Formula & Symmetry & System & Theory & Remark & Result \\
\hline
clean Ru(0001) & - & one impact of a neutral 5 eV H atom, normally incident on a substrate at 0 K, aimed 0.1 Å off the outermost ruthenium atom, along a line 0.10 Å from top-layer ruthenium and 1.48 Å from ruthenium 2.0 Å beneath the top, depths from the outermost substrate atom, negative on the vacuum side & r²SCAN molecular dynamics & one trajectory, not a mean; leaves out the loss to the electrons, which may be larger & kinetic energy of the slab (at 0.3 fs) 0.00 eV; kinetic energy of the slab (at 2.2 fs) 0.00 eV; kinetic energy of the slab (at 3.9 fs) 0.00 eV; kinetic energy of the slab (at 5.8 fs) 0.04 eV; kinetic energy of the slab (at 6.7 fs) 0.16 eV; kinetic energy of the slab (at 8.5 fs) 0.23 eV \\
NiBi₂ & No. 12 & r2SCAN-relaxed structure, b < c < a & LAK + Boltzmann transport with a constant mean free path & not checked against measurements & transverse orbital magnetoresistance Δρ/ρ (averaged over three axes, with field times mean free path at 100 T nm) 2.0 %; transverse orbital magnetoresistance Δρ/ρ (averaged over three axes, with field times mean free path at 1000 T nm) 58 %; longitudinal orbital magnetoresistance Δρ/ρ (averaged over three axes, with field times mean free path at 100 T nm) 1.1 %; longitudinal orbital magnetoresistance Δρ/ρ (averaged over three axes, with field times mean free path at 1000 T nm) 26 % \\
O-deficient, Ba-doped monoclinic HfO₂ (P21/c), 3.12% of cation sites holding Ba and 1.56% of O sites empty for charge neutrality & - & film constrained in plane to the (111) net of the polar phase, biaxially strained by 0%, own lowest-energy orientation, alloy modeled by one Hf₃₁BaO₆₃ SQS & HSE06 on r²SCAN+rVV10 geometries & not checked against measurements; the monoclinic phase is strongly distorted & highest filled level relative to the polar Pca21 film's (aligned at the anions) -0.02 eV; lowest empty level relative to the polar Pca21 film's (aligned at the anions) -0.05 eV \\
gaseous (cyclopentadienyl)trimethoxotitanium (TiCp(OMe)3) & - & Ti atom (bonded to 3 O and 5 C), isolated, in vacuum & r²SCAN ΔSCF on r²SCAN+rVV10 geometries & its calibration, in a metal, may not carry over; less sure for a transition metal in a compound & core-level Ti 2p3/2 binding energy (from the vacuum level, calibrated to one measured line) 462.14 eV \\
gas-phase ligand exchange CuCl + Al(N(CH3)2)3 → Cu(N(CH3)2) + Al(N(CH3)2)2Cl & - & - & collision-limit rate theory on PW6B95-D3(BJ)//ωB97X-D3(BJ) & not checked against measurements; no saddle was found, and the real rate may be far lower; the pair may be trapped as a complex & log10 of an upper bound on the rate constant in cm³ molecule⁻¹ s⁻¹ (100 °C, high-pressure limit) -17.0; log10 of an upper bound on the rate constant in cm³ molecule⁻¹ s⁻¹ (200 °C, high-pressure limit) -14.9; log10 of an upper bound on the rate constant in cm³ molecule⁻¹ s⁻¹ (300 °C, high-pressure limit) -13.6; log10 of an upper bound on the rate constant in cm³ molecule⁻¹ s⁻¹ (400 °C, high-pressure limit) -12.6 \\
NH₂-terminated α-cristobalite SiO₂(101) (4.9 NH₂/nm²) & - & band of the N-C stretch of CH3 bonded to N (mixed with the C-C stretch of CH3 bonded to C; the lower in wavenumber of 2 such; one mode per cell) at the reacting site after the step N-H* + Hf(NEtMe)4 → N-Hf(NEtMe)3* + HNEtMe, A_cell = 1.6 nm² & PBEsol & one of several forms of this termination; the product may have lower forms & mean length of the stretching bonds 1.450 Å \\
rutile SnO₂ & No. 136 & nitrogen replacing oxygen, charge +3, spin 1, about C1 symmetry, nucleus: Sn with 5 O at 1.97 to 2.07 Å, 2.56 Å from the atom with the most spin & DD-PBE0 on HSE06 geometries & this charge is never the stable one & net spin on the atom (in its Voronoi cell) 0.009 electrons \\
orthorhombic (Pca2_1) Hf₀.₅Zr₀.₅O₂(001) ferroelectric capacitor with Ti-terminated TiN(111) electrodes at zero bias & - & thickness 8 cation planes, ordered alloy, NaCl-type TiN strained to the film, abrupt single-domain model, cubic fluorite as the polarization reference, top interface with 1/6 additional O per outermost cation, polarization down (away from the top) & TASK on r²SCAN+rVV10 geometries & not checked against measurements; the film became distorted at an interface; the reference film became distorted at an interface & shift of the top interface's electron barrier from the stoichiometric interface's -0.06 eV \\